Q: What does PBEsol give for scandium monotelluride in Fm-3m, cubic?
A: The DOS near EF (about ±0.4 eV) is 0.755 states/eV per atom.

Q: What does PBEsol give for the neutral point defect Va_C in C1 Ge4 Si1 in I-4m2, tetragonal (supercell of 30 atoms)?
A: The DOS near EF (about ±0.4 eV) is 0.232 states/eV per atom.

Task: estimate the mBEEF result for C2 N3 Ta4 W1 in Cm, monoclinic.
Answer: DOS near EF (about ±0.4 eV) 0.318 states/eV per atom

Q: What does r2SCAN+D3(BJ)-ATM give for a neutral Cu-on-Sc antisite (site 1 of 4) in Sc8PdCu2 in C2/m (33-atom cell)?
A: The DOS near EF (about ±0.4 eV) is 0.813 states/eV per atom.

Task: estimate the r2SCAN+rVV10+SOC result for the neutral point defect C_i in B1 Ge3 Ta5 in P6_3/mcm, hexagonal (supercell of 36 atoms).
Answer: DOS near EF (about ±0.4 eV) 0.387 states/eV per atom

Task: estimate the r2SCAN result for the point defect Ni_Cu in Ag7 Cu2 in R-3, rhombohedral (1 of 8 replaced).
Answer: DOS near EF (about ±0.4 eV) 0.276 states/eV per atom

Task: estimate the v2-sregTM result for Ca2 N1 Sb1 Zn1 in P4/mmm, tetragonal.
Answer: DOS near EF (about ±0.4 eV) 0.116 states/eV per atom

Task: estimate the r2SCAN-L result for CoNiSnSb in Pmma.
Answer: DOS near EF (about ±0.4 eV) 0.649 states/eV per atom

Task: estimate the LDA result for the neutral point defect Nb_Ta in ordered Ta0.125Nb0.875 in I4/mmm, tetragonal (supercell of 32 atoms).
Answer: DOS near EF (about ±0.4 eV) 1.428 states/eV per atom

Task: estimate the r2SCAN result for C5 Hf2 Nb2 Ti1 in R-3m, rhombohedral.
Answer: DOS near EF (about ±0.4 eV) 0.234 states/eV per atom

Q: What does r2SCAN give for Ta substituting for Zr in Hf2ZrRhAu2Al3 in Amm2 (1 in 4)?
A: The DOS near EF (about ±0.4 eV) is 0.450 states/eV per atom.

Q: What does LDA give for the point defect Pt_Au in Au1 Bi2 Y1 in C2/m, monoclinic (1 of 8 replaced)?
A: The DOS near EF (about ±0.4 eV) is 0.457 states/eV per atom.